DFT results

RbMnAs2O7 in P-1 by r2SCAN+U => volume 14.9 Å³/atom
Ca2CdAsP in Cmc21 by hybrid DFT (HSE06) => computed least direct gap 1.85 eV, computed band gap with spin-orbit coupling 1.83 eV
YbYSe3 in Cmcm by r2SCAN+rVV10 => electrons per atom (filled shells, Yb 5d) 2.0, electrons per atom (filled shells, Yb 4f) 13.4, band centre from the Fermi level (filled shells, Yb 4f) -1.37 eV, electrons per atom (filled shells, Y 4d) 1.8, electrons per atom (filled shells, Se 4p) 4.6, band centre from the Fermi level (filled shells, Se 4p) -2.10 eV
HfPd5Al in P4/mmm by DFT (r2SCAN) => electrons per atom (filled shells, Hf 5d) 2.7, band centre from the Fermi level (filled shells, Hf 5d) -3.06 eV, electrons per atom (filled shells, Pd 4d) 9.3, band centre from the Fermi level (filled shells, Pd 4d) -3.13 eV, electrons per atom (filled shells, Al 3p) 2.1, band centre from the Fermi level (filled shells, Al 3p) -3.11 eV
Zn3MnO4 in Pmn21 by hybrid DFT (HSE06) => computed band gap 1.62 eV
MgMnAu6 in C2/m by DFT (r2SCAN) => states at Fermi level with spin-orbit coupling 0.31 per eV per atom
Cs2HfMo3O12 in C2/c by DFT (r2SCAN) => hydrostatic bulk modulus 21.0 GPa
La2Cu5Al5 in Pmmm by DFT (r2SCAN) => volume 17.2 Å³/atom
Y5ZnSi2 in I4/mcm by DFT (r2SCAN) => colour CIELAB (L*) 72, colour CIELAB (a*) -1, colour CIELAB (b*) 6, colour CIELAB (C*) 6
C6H10CuN8O6 in P-1 by r2SCAN+rVV10 => mean Bader basin volume (Cu) 13.1 Å³, mean Bader basin volume (C) 4.0 Å³, mean Bader basin volume (O) 17.0 Å³, mean Bader basin volume (N) 13.9 Å³, mean Bader basin volume (H) 2.7 Å³
Cs2KYAs2 in Ibam by hybrid DFT (HSE06) => computed band gap 1.84 eV
ScFe4In in F-43m by DFT (r2SCAN) => elastic constant (C11) 171 GPa, elastic constant (C12) 77.3 GPa, elastic constant (C44) 82.3 GPa
Nb2RuAl3 in P63/mmc by DFT (r2SCAN) => colour CIELAB (L*) 77, colour CIELAB (a*) 3, colour CIELAB (b*) -1, colour CIELAB (C*) 3
ScTi2Ir9 in P4/mmm by DFT (r2SCAN) => wavelength (dip in reflectance) 700 nm, reflectance (dip in reflectance) 49 %
Li2HoBiS4 in P2/m by DFT (r2SCAN) => electron density of states mass 1.4 m_e, effective density of conduction states at 300 K 4.2e+19 per cm³, distance to the next conduction band 0.09 eV, hole mass 0.44 m_e, hole density of states mass 0.57 m_e, effective density of valence states at 300 K 1.1e+19 per cm³
AuAl in Pnma by DFT (r2SCAN) => reflectance (450 nm) 64 %, reflectance (550 nm) 62 %, reflectance (633 nm) 66 %, reflectance (650 nm) 67 %